the gas-phase ion-pair formation e⁻ + TiCl4(NH3) → TiCl4⁻ + NH3⁺ + e⁻ / PBE0-D3(BJ)//ωB97X-D3(BJ) (remark: not checked against measurements) / thermochemical threshold at 0 K: 7.85 eV
gas-phase dissociative electron attachment e⁻ + TiCpBr3 → TiBr3⁻ + Cp / ωB97M-V//ωB97X-D3(BJ) (remark: not checked against measurements; far from the other functionals) / thermochemical threshold at 0 K: 0.55 eV
gas-phase electron-impact dissociative ionization TiO(OH)₂ + e⁻ → O⁺ + Ti(OH)₂ + 2e⁻ / ωB97M-V//ωB97X-D3(BJ) (remark: not checked against measurements) / thermochemical threshold at 0 K: 20.42 eV
gas-phase dissociative electron attachment e⁻ + Ge(O)Me → GeO + CH3⁻ / r2SCAN-D4//ωB97X-D3(BJ) (remark: not checked against measurements) / thermochemical threshold at 0 K: 0.75 eV
the gas-phase dissociative ionization e⁻ + nPrCHO → CH3CH2CH2CO⁺ + H + 2 e⁻, parent molecule: butanal / r2SCAN-D4//ωB97X-D3(BJ) / thermochemical threshold at 0 K: 10.32 eV
MoO₂Cl + H⁻ channel of DEA to gaseous MoO₂HCl / ωB97M-V//ωB97X-D3(BJ) (remark: not checked against measurements) / thermochemical threshold at 0 K: 2.15 eV
the gas-phase dissociative ionization e⁻ + IrF3Cl → IrF3⁺ + Cl + 2 e⁻ / ωB97M-V//ωB97X-D3(BJ) (remark: not checked against measurements; includes a large, rough spin-orbit shift; a ground state's spin is unsure) / thermochemical threshold at 0 K: 13.62 eV
the gas-phase dissociative electron attachment e⁻ + YO(OH) → Y(OH) + O⁻ / CCSD(T)//ωB97X-D3(BJ) (remark: not checked against measurements) / thermochemical threshold at 0 K: 4.57 eV
gas-phase dissociative ionization e⁻ + W(CO)4(SMe2) → W(CO)4 + Me2S⁺ + 2 e⁻ / r2SCAN-D4//ωB97X-D3(BJ) (remark: not checked against measurements) / thermochemical threshold at 0 K: 10.14 eV
gas-phase dissociative ionization e⁻ + Si(allyl)(OMe)3 → Si(OMe)3⁺ + allyl + 2 e⁻ / B2GP-PLYP-D3(BJ)//ωB97X-D3(BJ) (remark: not checked against measurements) / thermochemical threshold at 0 K: 9.39 eV
gas-phase dissociative electron attachment e⁻ + Me2NNH2 → (CH3)2NNH + H⁻, parent molecule: 1,1-dimethylhydrazine / CCSD(T)//ωB97X-D3(BJ) (remark: not checked against measurements) / thermochemical threshold at 0 K: 2.70 eV
dipolar dissociation (DD) channel e⁻ + SiHF₃ → H⁻ + [SiF₃]⁺ + e⁻ (gas phase) / ωB97M-V//ωB97X-D3(BJ) (remark: not checked against measurements) / thermochemical threshold at 0 K: 12.52 eV